First-principles data

Formula	Symmetry	Method	Result
C10H16N6O6	P2_1/c	r2SCAN+rVV10	theoretical smallest direct band-gap energy E_g,dir 4.03 eV
CsTlAg2Cl4	I222	HSE06 hybrid DFT	theoretical smallest direct band-gap energy E_g,dir 4.03 eV; theoretical band gap in the presence of spin-orbit coupling 3.33 eV; theoretical SOC-corrected minimum direct gap 3.71 eV